DFT results

crystal  space group  system  measured  functional  result
delafossite copper gallium oxide  -  -  -  DFT (LDA)  lowest optical phonon at the zone centre (negative if imaginary) 135.2 cm⁻¹; mean electronic relative permittivity 5.984; long-wavelength refractive index (mean over directions) 2.446; birefringence (extraordinary less ordinary index) -0.311
ordered Ga0.25Al0.25In0.5P0.25As0.75  Pmm2, #25  -  -  DFT-r2SCAN  lowest optical phonon at the zone centre (negative if imaginary) 57.12 cm⁻¹
brookite (titanium dioxide)  -  +1.6% [001] uniaxial strain, lateral dimensions fixed  unstrained TiO2 (brookite, Pbca): refractive index = 2.7; unstrained TiO2 (rutile, P42/mnm): electronic permittivity = 7 (single crystal, direction not clearly stated)  DFT-r2SCAN  lowest optical phonon at the zone centre (negative if imaginary) 111.6 cm⁻¹; mean electronic relative permittivity 6.325; long-wavelength refractive index (mean over directions) 2.515
Sc$_2$ZrPdPt$_2$  C2/c  +2% equibiaxial strain in (001)  -  SevenNet-0 (machine-learned potential)  lowest optical phonon at the zone centre (negative if imaginary) -46.20 cm⁻¹
rutile GeO2  P42/mnm  +5.4% shear strain between [001] and [100]  -  rigid-ion Morse (force field)  lowest optical phonon at the zone centre (negative if imaginary) 202.8 cm⁻¹
SrBeAsH  P3m1  -  -  DFT-PBEsol  lowest optical phonon at the zone centre (negative if imaginary) 148.4 cm⁻¹; mean electronic relative permittivity 9.039; long-wavelength refractive index (mean over directions) 3.006; birefringence (extraordinary less ordinary index) -0.190
Co$_3$PtNi$_2$  P3m1  -  -  PET-OMat-S (machine-learned potential)  lowest optical phonon at the zone centre (negative if imaginary) 61.03 cm⁻¹
BaCoCuP$_2$  I$\bar{4}$m2  -  -  SevenNet-l3i5 (machine-learned potential)  lowest optical phonon at the zone centre (negative if imaginary) 85.39 cm⁻¹
Mg2Si  Fm-3m  -  -  SG4  lowest optical phonon at the zone centre (negative if imaginary) 261.1 cm⁻¹
Cd$_4$SnTe$_5$  Immm  in the unit cell of Pb$_4$SnTe$_5$  -  DFT-r2SCAN  lowest optical phonon at the zone centre (negative if imaginary) -62.62 cm⁻¹
In$_3$GaSe$_2$S$_2$  R3m  +3% [11$\bar{2}$0] uniaxial strain, lateral dimensions fixed  -  HSE06+D3(BJ)  lowest optical phonon at the zone centre (negative if imaginary) 21.95 cm⁻¹
BeCN$_2$  I$\bar{4}$m2  +2% [001] uniaxial strain, lateral dimensions fixed  -  DFT-PBEsol  lowest optical phonon at the zone centre (negative if imaginary) 354.6 cm⁻¹
Ba$_4$N$_2$HCl  R$\bar{3}$m  -  -  DFT-r2SCAN  lowest optical phonon at the zone centre (negative if imaginary) 25.71 cm⁻¹; mean electronic relative permittivity 5.278; long-wavelength refractive index (mean over directions) 2.297
Ba$_2$HfS$_2$Se$_2$  I4/mmm  -1.2% equibiaxial strain in (001)  -  rVV10+SOC  lowest optical phonon at the zone centre (negative if imaginary) 58.63 cm⁻¹
Ge$_9$C  R3m  -  -  DFT-r2SCAN  lowest optical phonon at the zone centre (negative if imaginary) 51.17 cm⁻¹
SrCaMgAsSb  Cmc2$_1$  -  -  DFT-r2SCAN  lowest optical phonon at the zone centre (negative if imaginary) 59.29 cm⁻¹; mean lattice thermal conductivity at 300 K 2.668 W/(m K); mean lattice thermal conductivity at 300 K with a single isotope of each element 2.689 W/(m K)